Simulation summary

PBEsol gives rhombohedral ordered GaAl₀.₅In₀.₅O₃ (space group R3, rhombohedral) (remark: doubtful: it includes the strain energy of another functional's geometry) a GaAlO₃–GaInO₃ mixing energy (R3̄ endmembers as reference) of 24.33 meV atom⁻¹.